Computed values

[hybrid DFT (HSE06)] Ag2BiSbSe4 in P2/m: calculated lowest direct band-gap energy E_dir = 1.167 eV
[PET-OMAD-S (machine-learned potential)] Zn2BeMgS4 in R3m: E_f = -0.99 eV per atom